crystal	space group	system	method	remark	result
scandium lead niobium oxide (ScPb2NbO6)	Amm2	-1.5% biaxial strain in the (001) plane	WC	-	conduction-band effective mass 0.97 m₀
W3MoSe6Te2	Pm	-2.4% biaxial strain in the (001) plane	PBE	doubtful	conduction-band effective mass 0.40 m₀
strontium zirconium tin oxide (Sr3ZrSn2O9)	Cmmm	+2% biaxial strain in the (010) plane, other dimensions held	PBEsol	doubtful	reciprocal of the direction-averaged inverse hole effective mass 1.148 m₀
Pd-Co-Ni compound PdCoNi2	F-43m	-	LDA (VWN)	-	theoretical VBM–CBM gap 0.00 eV